First-principles data

formula  symmetry  system  theory  result
rhombohedral La-Pt-Al compound LaPt4Al3  R-3m  +0.75% biaxial strain in the (11-20) plane  optB88-vdW  N(E) within ~0.2 eV of E_F 0.277 states/eV per atom
tetragonal Hf-Nb-Zn compound HfNb3Zn4  I4/mmm  -  DFT-PBEsol  N(E) within ~0.2 eV of E_F 0.594 states/eV per atom; modulus of rigidity (Hill average) 62.66 GPa; E_VRH 164.8 GPa; elastic stiffness coefficient c11 207.3 GPa; elastic stiffness coefficient c12 130.7 GPa; elastic stiffness coefficient c13 115.4 GPa